free-standing (110) slab of polar orthorhombic (Pca21) Hf0.5Zr0.5O2 with 8 cation layers, each surface takes up 1 O as peroxide per 37 Å² cell, polar direction c, Hf and Zr ordered in alternate layers
functional: r²SCAN+rVV10
remark: the same calculation in HSE06 missed its lab check; the k-mesh can miss a band edge
average bulk-referenced IP of the two surfaces: 7.40 eV